lithium thallium iron chloride LiTl$_2$FeCl$_6$ (No. 164) by r²SCAN+U+rVV10 => net magnetization 0.00 μ_B/atom
LaLuO2F2 (P2/c) by HSE06 => net magnetization 0.00 μ_B/atom